Simulation summary

crystal  space group  system  functional  result  experiment
hexagonal Cu3Ir  P6_3/mmc, no. 194  -  LDA  formation energy 0.16 eV/atom  -
Ca2NI  P63/mmc  at 1.5 GPa  r2SCAN  static εr 12.9  -
orthorhombic GeSi2  Imma, no. 74  uniaxial [010] strain of +0.5%  r2SCAN0  calculated VBM–CBM gap 1.78 eV  -
PbSi3CGe3  Amm2  +2.25% biaxial strain in the (010) plane, other dimensions held  PBEsol  DOS near EF (about ±0.2 eV) 0.286 states/eV per atom; strain energy Es 8.217 meV/atom; half-trace of the in-plane stress tensor (compression negative) 2.984 GPa  -
tetragonal PdCoZr4  P4/mmm, no. 123  -  MACE-MPA-0 (machine-learned potential)  volume per atom 19.4 Å³/atom  -
trigonal VNbZr2N4  P3m1, no. 156  -  HSE06  calculated VBM–CBM gap 0.00 eV  -
SnCl2  C2/m  +1.2% biaxial strain in the (100) plane  r2SCAN+rVV10  a 12.01 Å; lattice parameter b 4.217 Å; unit cell dimension c 9.633 Å; calculated density 3.872 g/cm^3; average nearest-neighbour interatomic distance 2.737 Å; shortest bond length from Cl to its first coordination sphere 2.627 Å  unstrained SnCl2 (Pnma): density 3.95 g/cm³ (given as specific gravity)
orthorhombic Al3Ni6TiTa2  Immm, no. 71  -  HSE06  calculated VBM–CBM gap 0.00 eV  -
TiMoRh3Co3  P-4m2  -  PBEsol  formation energy -0.29 eV/atom  -
monoclinic Mg2Ge2As3P  C2, no. 5  -  PBEsol  volume per atom 23.9 Å³/atom  -
ScInW2N6  Pm  -  r2SCAN  Voigt–Reuss–Hill shear modulus 50.45 GPa; Hill-averaged Young's modulus 132.5 GPa; largest normal-mode wavenumber at the simulation cell's Brillouin-zone center 977.0 cm-1; excess enthalpy over a mechanical mixture of P21/m ScWN3 and P21/m InWN3 17.96 meV/atom; Poisson's ratio νH in the Hill approximation 0.313; longitudinal sound speed in the polycrystalline material 5.085 km/s  -
orthorhombic CdLiFrTeSe  C222_1, no. 20  -  DSH  calculated minimum direct band gap 2.985 eV  -